DFT results

LC-ωPBE-D3(BJ)/SMD//B3LYP-D4 predicts that acidic In–As hydrolysis (cluster: In(OH)$_{2}$(H$_{2}$O)-AsH$_{2}$, model for: InAs, etchant: aq. H$_{3}$O⁺) (microsolvated by 3 additional H2O, c(etchant) = 1 mol/L, bond hydrolysis) (remark: this method missed its lab check; the metal has fewer neighbors than in many solids, so may react far more easily than its film; the metal may hold too few waters; ωB97M-V's barriers on metals are below measured ones) has a Gibbs free energy of activation ΔG‡ at 25 °C for the greatest climb from the reactants or any previously reached minimum of 81.8 kJ mol⁻¹ and a common logarithm of the transition-state theory (TST) rate per bond per second in 1 molar etchant at 25 °C of -1.5. ωB97M-V/C-PCM//B3LYP-D4 predicts that HF attack on the germanium model cluster GeHF$_{2}$-GeH$_{3}$ with Ge–Ge bond rupture in aqueous solution (associative pathway, 3 additional explicit waters, etchant concentration 1 mol/L) (remark: this method missed its lab check; the vibrations don't confirm a saddle; ωB97M-V's barriers for Ge and SiGe are far above those from measured etch rates) has a Gibbs free energy of activation ΔG‡ at 25 °C for the greatest climb from the reactants or any previously reached minimum of 168.4 kJ mol⁻¹ and a common logarithm of the transition-state theory (TST) rate per bond per second in 1 molar etchant at 25 °C of -16.7. ωB97M-V/C-PCM//B3LYP-D4 predicts that the aqueous cleavage of the Si-N bond of Si(OH)2-NH in the ring Si(OH)2NH(SiH2NH) (a cluster model of silicon nitride) by HF2⁻ (3 further explicit waters, etchant at 1 mol/L, an alternative to the lowest path found, direct path with no adduct) (remark: this method missed its lab check; ωB97M-V's Si-N barriers are far below those from measured etch rates) has a Gibbs free energy of activation ΔG‡ at 25 °C for the greatest climb from the reactants or any previously reached minimum of 55.2 kJ mol⁻¹. LC-ωPBE-D3(BJ)/SMD//B3LYP-D4 predicts that Si-O bond scission in Si(CH$_{3}$)(OH)$_{2}$-OSiH$_{3}$ (low-k SiCOH cluster model) by aqueous OH⁻ in the presence of N(CH$_{3}$)$_{4}$⁺ (3 additional explicit water molecules, 1 M preassociated etchant, associative pathway) (remark: this method missed its lab check) has a Gibbs free energy of activation ΔG‡ at 25 °C for the greatest climb from the reactants or any previously reached minimum of 66.4 kJ mol⁻¹ and a base-10 logarithm of the per-bond Eyring rate in s⁻¹ at 25 °C and a pre-associated etchant concentration of 1 mol L⁻¹ of 1.2. LC-ωPBE-D3(BJ)/SMD//B3LYP-D4 predicts that the aqueous-phase water attack that cleaves the Si-O bond of a low-k carbon-doped oxide model (the Si(CH$_{3}$)$_{2}$(OH)-OSiH$_{3}$ cluster) (associative mechanism, in pure water, 3 extra water molecules treated explicitly) (remark: this method missed its lab check) has a Gibbs free energy of activation ΔG‡ at 25 °C for the greatest climb from the reactants or any previously reached minimum of 130.0 kJ mol⁻¹ and a log10 of the Eyring rate constant per bond (s⁻¹) in pure water at 25 °C of -10.0. ωB97M-V/SMD//B3LYP-D4 predicts that H$_{3}$PO$_{4}$-induced Si–Si bond scission in the silicon model cluster Si(SiH$_{3}$)$_{2}$(OH)–SiH$_{3}$ in the aqueous phase (reactants plus 3 explicit H2O, etchant conc. 1 M, direct non-adduct route) (remark: this method missed its lab check) has a Gibbs free energy of activation ΔG‡ at 25 °C for the greatest climb from the reactants or any previously reached minimum of 121.2 kJ mol⁻¹, a common logarithm of the transition-state theory (TST) rate per bond per second in 1 molar etchant at 25 °C of -8.4 and a log10 of the dilute-limit bimolecular TST rate constant per bond in M⁻¹ s⁻¹ at 25 °C of -8.4. LC-ωPBE-D3(BJ)/SMD//B3LYP-D4 predicts that the aqueous oxidation of the Ge-Ge bond of Ge(GeH3)(SiH3)(OH)-GeH3 (a cluster model of SiGe) by H2O2 (3 further explicit waters, etchant at 1 mol/L, an alternative to the lowest path found, one-step oxidation) (remark: this method missed its lab check; ωB97M-V's barriers for Ge and SiGe are far above those from measured etch rates) has a Gibbs free energy of activation ΔG‡ at 25 °C for the greatest climb from the reactants or any previously reached minimum of 191.1 kJ mol⁻¹. r2SCAN-D4/SMD//B3LYP-D4 predicts that H$_{3}$O⁺-assisted cleavage of the Ti–O bond by HF in water for the Ti(OH)$_{2}$F-OTi(OH)$_{3}$ cluster model of TiO$_{2}$ (1 M pre-complexed etchant, +3 explicit H2O, new metal-ligand bond forms first) (remark: this method missed its lab check; the metal has fewer neighbors than in many solids, so may react far more easily than its film; the metal may hold too few waters; ωB97M-V's barriers on metals are below measured ones; forms with a further bridge, which can be much lower, were left out) has a Gibbs free energy of activation ΔG‡ at 25 °C for the greatest climb from the reactants or any previously reached minimum of 55.5 kJ mol⁻¹ and a base-10 logarithm of the per-bond Eyring rate in s⁻¹ at 25 °C and a pre-associated etchant concentration of 1 mol L⁻¹ of 3.1.